DFT-LDA predicts that a 2D sheet of SSe3SnTi (Pm, no. 6) (1 layer) (remark: doubtful: it includes the strain energy of another functional's geometry) has a formation enthalpy of -0.73 eV atom⁻¹.

MACE-MPA-0 (machine-learned potential) predicts that AgCu3Ni2 (Amm2, no. 38) has a formation enthalpy of 0.10 eV atom⁻¹.

DFT (PBE) predicts that the point defect Hg_{Cd}[0] (site 1 of 2) in Cd2HgTe4Zn (I-4, no. 82) (40-atom cell, from the pure elements) has an energy of formation of 0.60 eV.

PET-OMAD-S (machine-learned potential) gives a (11-20) slab of C4Nb3Zr (R-3m, no. 166) (4.8 Å film) an E_surf of 3.47 J/m^2.

DFT-LDA predicts that a (10-10) slab of Al2S3 (R-3c, no. 167) (5.2 Å film) has an E_surf of 0.73 J/m^2.

DFT (PBE) predicts that LaMnFeIr2As12 (P-1) has an orientationally averaged effective hole mass (harmonic average) of 0.144 mₑ and an energy relative to the composition-weighted average of LaMn2Ir2As12 and LaFe2Ir2As12 in their C2/m forms of -22.44 meV/atom.

r2SCAN meta-GGA gives a (10-10) slab of 4H-SZn (13.3 Å film) (remark: doubtful: it includes the strain energy of another functional's geometry) an E_surf of 0.63 J/m^2.

DFT (PBEsol) gives a (100) slab of ordered Ge0.5Si0.5O2 (P-421m, no. 113) (4.4 Å film) an ionization energy of 7.76 eV.

HSE03 gives the (111) surface of Cu2O (Pn-3m) (4.9 Å film) a theoretical band gap E_g of 1.77 eV. As measured, bulk Cu2O (cuprite, Pn-3m) has a band gap of 2.0 eV.

revPBE predicts that bcc Mo has an electronic density of states near the Fermi level (within about 0.2 eV) of 0.632 states/eV per atom and an avg. Fermi velocity v_F of 7.834 10⁵ m/s.

PBE+D3 predicts that a (010) slab of As2Ga3P (Imm2, no. 44) (11.8 Å film) has an E_surf of 0.77 J/m^2.

DFT (PBE) predicts that a (110) slab of cubic BH4K (F-43m, no. 216) (11.9 Å film) has an E_surf of 0.21 J/m^2.

r2SCAN+rVV10 predicts that a (110) slab of ordered CdS0.5Se0.5 (P4/mmm, no. 123) (5.5 Å film) (remark: doubtful: it includes the strain energy of another functional's geometry) has an E_surf of 0.43 J/m^2.

mBJ gives LiSr2CoN2 (P42/mnm) a theoretical width of the largest electronic gap close to E_F of 0.739 eV and a theoretical energy gap between occupied and unoccupied states of 0.739 eV.

PW91 gives a (110) slab of CoNiPt2 (Pmmm, no. 47) (4.3 Å film) a net magnetization of 0.90 μ_B/atom.

DFT (PBEsol) predicts that BS4V (I-4, no. 82) (remark: without LO-TO splitting) has a top zone-centre optical mode of 578 cm-1.